Computed values

[r²SCAN] Ba5Pt2Au2 (Cmce): ΔEf = -0.8 eV per atom
[r²SCAN] elpasolite-type K2NaGaF6: ΔEf = -3.1 eV per atom
[r²SCAN] NiTaO4 (#109): ΔEf = -2.2 eV per atom
[r²SCAN+D4] GeTe (germanium telluride) (#62): ΔEf = 0.0 eV per atom [lab value: GeTe (R3m): formation enthalpy -7.8 kcal/mol (298 K)]
[r²SCAN+rVV10] AuInTe2 (#15): ΔEf = -0.3 eV per atom
[r²SCAN] SrCa2O3 (#164): ΔEf = -3.1 eV per atom
[r²SCAN] Fe6CoAl (#166): ΔEf = -0.1 eV per atom
[r²SCAN] Cu4Al7 (#139): ΔEf = -0.1 eV per atom
[HSE] CuGaTeS (#9): ΔEf = -0.5 eV per atom
[r²SCAN] Co3Zn5 (P4/mmm): ΔEf = 0.0 eV per atom
[r²SCAN] pyrite-type GeN2 (Pa-3): ΔEf = 0.2 eV per atom
[r²SCAN] Ti2Mn (#139): ΔEf = -0.1 eV per atom